First-principles data

orthorhombic C4Ta3Tm (Cmmm, No. 65) / DFT (r2SCAN) / D_calc: 13.35 g/cc / E_hull (compound itself excluded from the hull): -5 meV/atom / total DOS at the Fermi energy: 0.27 per eV per atom